formula & space group & case & functional & remark & calculated band gap [eV] \\
\hline
AgSi2As3 & Cc & - & HSE06 & - & 0.51 \\
Br4Cl2Cs2Po & I4/mmm & - & PBEsol & - & 2.57 \\
In2NY6 (111) surface & Fm-3m & slab thickness = 22.1 Å & HSE06 & - & 0.00 \\
Mo4Nb5 (100) surface & I4/mmm & slab thickness = 14.4 Å & HSE03 & - & 0.00 \\
C3SiTiW (11-20) surface & P3m1 & slab thickness = 6.3 Å & HSE06 & doubtful & 0.25 \\
AlCs6Sb3 (010) surface & P2_1/m & slab thickness = 12.9 Å & BEEF-vdW & doubtful: the gap is so narrow that the bands may be crossed or inverted & 0.13 \\
CoCrMn2 (110) surface & P4/mmm & slab thickness = 8.1 Å & PBEsol & doubtful & 0.00 \\
Zr4GaSi & - & (101) film, about 8 Å thick (on the ordered crystal's own axes), with Al for the outermost Ga & HSE06 & - & 0.00 \\
Zn5SSe3Te & R3m & - & HSE12 & - & 1.60 \\
PuSb (001) surface & Fm-3m & slab thickness = 6.1 Å & PBEsol+SOC & - & 0.00 \\
ZrNiAuAl & - & (10-10) film, about 11 Å thick & HSE06 & - & 0.00 \\
Ca2CdSb2 & Pnma & - & HSE03 & - & 0.77 \\